Li2MnTeSe (space group I2_12_12_1, #24) was studied in a study of an altermagnet's splitting in HSE06 (with r2SCAN's k-mesh correction) (remark: from a coarse k-mesh), where its mean AM spin splitting at the HSE06 level equals 0.096 eV.
KCoPO4·H2O (space group Pc, #7) was studied in a test of r2SCAN+U's magnetic order (no splitting calculated), where its mean AM spin splitting at the HSE06 level equals 0.000 eV.
Within a test of r2SCAN+rVV10's magnetic order (no splitting calculated), Cu(OH)F (space group P212121) is found to have a mean AM spin splitting at the HSE06 level of 0.000 eV.
Within a study of an altermagnet's splitting in HSE06 (with r2SCAN+U+rVV10's k-mesh correction), vanadium(III) bromide (space group Fddd, #70) is found to have a mean AM spin splitting at the HSE06 level of 0.040 eV.
PbCu2O4 (space group I4_1/a, #88) was studied in a test of r2SCAN's magnetic order (no splitting calculated), where its mean AM spin splitting at the HSE06 level equals 0.000 eV.
TaMo2O6 (space group P4_2nm, #102) was studied in a study of an altermagnet's splitting in HSE06 (with r2SCAN+U's k-mesh correction), where its mean AM spin splitting at the HSE06 level equals 0.093 eV.
Within a study of an altermagnet's splitting in HSE06 (with r2SCAN+U's k-mesh correction), Co2O(PO4) (space group C2/c, #15) (remark: from a coarse k-mesh) is found to have a mean AM spin splitting at the HSE06 level of 0.083 eV.
Within a study of an altermagnet's splitting in HSE06 (with r2SCAN+U+rVV10's k-mesh correction), Ni4CrCl10 (space group Pnnm) (remark: from a coarse k-mesh) is found to have a mean AM spin splitting at the HSE06 level of 0.110 eV.
RuOF (space group Pmn2_1, #31) was studied in a test of r2SCAN's magnetic order (no splitting calculated), where its mean AM spin splitting at the HSE06 level equals 0.000 eV.
Within a study of an altermagnet's splitting in HSE06 (with r2SCAN's k-mesh correction), RbRu2O5F (space group I4_1md, #109) (remark: from a coarse k-mesh) is found to have a mean AM spin splitting at the HSE06 level of 0.063 eV.
Within a study of an altermagnet's splitting in HSE06 (with r2SCAN's k-mesh correction), CdMn2O4 (space group I41/amd) (remark: from a coarse k-mesh) is found to have a mean AM spin splitting at the HSE06 level of 0.087 eV.
Within a study of an altermagnet's splitting in HSE06 (with r2SCAN's k-mesh correction), Mn2OIBr (space group I4mm, #107) (remark: from a coarse k-mesh) is found to have a mean AM spin splitting at the HSE06 level of 0.529 eV.